First-principles data

Formula, Symmetry, System, Theory, Remark, Result
the aqueous cleavage of the Ga-As bond of Ga(OH)2(H2O)-AsH2 (a cluster model of GaAs) by water, -, "6 further explicit waters, in pure water, hydrolysis", ωB97M-V/C-PCM//B3LYP-D4, "this method missed its lab check; in ωB97M-V/SMD it lies below a neighboring minimum, so is no barrier from that side; includes the metal's uptake of water; the metal may hold too few waters", "Gibbs energy of the second transition state relative to the separated reactants (Ga-As breaks, 25 °C) 6.7 kJ/mol"
formation of Mo((CH3)3CN)* and (CH3)3CN* from Mo((CH3)3CN)2* on the Mo(321) slab, -, -, rev-vdW-DF2, this method missed its lab check, activation barrier from the adsorbed reactant 0.65 eV
InGaZnO4, No. 10, "platinum substituting for gallium (Pt_Ga), Ga and Zn ordered in rows, charge 0, spin 1/2, about Cs symmetry, nucleus: Ga with 5 O at 1.91 to 2.02 Å, 3.14 Å from the atom with the most spin", DD-PBE0 on HSE06 geometries, the isotropic part lacks core polarization, isotropic ⁶⁹Ga hyperfine coupling a -26.8 MHz; axial ⁶⁹Ga hyperfine coupling b (A∥ = a + 2b) 0.32 MHz
bare NiAl(110) surface, -, "N atom (bonded to 2 C and Si, and to Al of the surface; one of 2 alike) of intact adsorbed SiMe2(NMe2)2, coverage 1.08 × 10¹⁴ cm⁻²", r2SCAN ΔSCF on r2SCAN+rVV10 geometries, not checked against measurements, "initial-state part of the N 1s shift (relative to N bonded to 2 C and Si in gaseous SiMe2(NMe2)2, after adding the adsorbate-free surface's work function) 3.22 eV"
aqueous Si-O scission with NH3 as the etching species (Si(OSiH3)2F-OSiH3 cluster for SiO2), -, "1 M etchant, 3 more waters treated explicitly, associative channel, distinct from the lowest-lying path found", LC-ωPBE-D3(BJ)/SMD//B3LYP-D4, this method missed its lab check; the vibrations don't confirm a saddle, Gibbs energy barrier at 25 °C (largest rise from the reactants or any minimum reached first) 73.7 kJ/mol
hydroxylated alpha-phase Al2O3 (0001) with 15.3 × 10¹⁴ bridging OH groups per cm², -, "Cl atom (bonded to Al; accepting 2 H bonds from O) of intact adsorbed AlMe2Cl, coverage 0.73 × 10¹⁴ cm⁻²", PBEsol ΔSCF on r2SCAN+rVV10 geometries, "its lab check passed, but had no case like this", "core-level Cl 2p3/2 binding energy (from the vacuum level of the adsorbate-free surface, calibrated to one measured line) 202.80 eV"
"hydroxylated monoclinic HfO2(-111), with 2.3 terminal OH and 2.3 bridging OH per nm²", -, "F atom (bonded to B, and to Hf of the surface; one of 2 alike) of intact adsorbed BF3, coverage 0.76 per nm²", HSE06 ΔSCF on r2SCAN+rVV10 geometries, "its lab check passed, but had no case like this", "core-level F 1s binding energy (from the vacuum level of the adsorbate-free surface, calibrated to one measured line) 691.57 eV"
aqueous [Hf(NO3)(OH)(H2O)5]²⁺, -, "dodecahedral, singlet, ligand bound by 2 O; ligand, in any protonation state: nitrate", ωB97M-V/SMD//B3LYP-D4 with no outer waters, -, lowest Wiberg bond order from Hf to the ligand's O 0.31; highest Wiberg bond order from Hf to the ligand's O 0.38; Wiberg bond order from Hf to hydroxide 0.94; lowest Wiberg bond order from Hf to water 0.33; highest Wiberg bond order from Hf to water 0.41
IrSi, No. 62, "free-standing (100) nanofilm (thickness 0.55 nm), [010] transport at 300 K, 6 atomic layers, two Si-terminated surfaces with an as-cut outer Si–Ir interlayer distance of 1.00 Å", RPBE on rescaled r2SCAN geometries, not checked against measurements, ballistic conductance per width 3.33 G₀/nm; ballistic conductance per cross-sectional area 0.461 ×10¹⁵ S/m²; ratio to the bulk's ballistic conductance per area 0.683; ratio to the bulk's conductivity (at the same constant relaxation time) 0.406
gas-phase dissociation Ta(O)Me → TaO + CH3, -, -, PBE0-D3(BJ)//ωB97X-D3(BJ), not checked against measurements, bond dissociation energy at 0 K 2.76 eV
gaseous SbH2Br, -, name: bromodihydridoantimony, ωB97X-D3(BJ), -, harmonic wavenumber (mode 1 of 6 in ascending order) 269 cm-1; harmonic wavenumber (mode 2 of 6 in ascending order) 618 cm-1; harmonic wavenumber (mode 3 of 6 in ascending order) 639 cm-1; harmonic wavenumber (mode 4 of 6 in ascending order) 867 cm-1; harmonic wavenumber (mode 5 of 6 in ascending order) 2014 cm-1; harmonic wavenumber (mode 6 of 6 in ascending order) 2017 cm-1
the reaction TaBr5* → TaBr4* + Br* on Si-terminated TaSi2(10-12), -, -, optB88-vdW//rev-vdW-DF2, this method puts whole depositions too far uphill, reaction energy (each species adsorbed separately) -0.78 eV